Calculated properties

With r2SCAN+D3(BJ), we obtain for Rb2SrCd2S4 [C2/m] an electron effective mass of 0.30 m_e.

With HSE, we obtain for Bi2PtNi [P-3m1] a volume of 21 Å³ per atom.

Calculations on InAg3Mg4 [P4/mmm] with GGA-PBEsol yield an enthalpy of formation of -0.2 eV atom⁻¹.

Calculations on MgCd3O4 [P-43m] with MACE-MPA-0 (machine-learned potential) yield an enthalpy of formation of -1.5 eV atom⁻¹.

Calculations on Mo5Ta [Cmmm] (pressure: 5 GPa) with rVV10 yield a theoretical energy band gap of 0.0 eV.

Calculations on V2In [I4/mmm] (+1.5% uniaxial strain along [001]) with r²SCAN yield a phonon resistivity ρph perpendicular to c at T = 300 K of 12.03 μΩ cm, a phonon contribution to the c-axis resistivity at 300 K of 82.48 μΩ cm, an electron-phonon coupling strength λ of 0.277 and an electronic MFP λe (T = 300 K) of 7.393 nm.

With PET-MAD-S 1.6 (machine-learned potential), we obtain for CdBeGeTe4 [I-4] an arithmetic mean of the Voigt and Reuss shear moduli of 19.02 GPa, a Young's modulus (Voigt–Reuss–Hill average) of 47.99 GPa, a C11 of 48.12 GPa, a C12 of 22.12 GPa, a C13 of 27.79 GPa and a C33 of 51.38 GPa.

Calculations on InMgRbBr6 [P312] with HSE yield a theoretical energy band gap of 4.0 eV.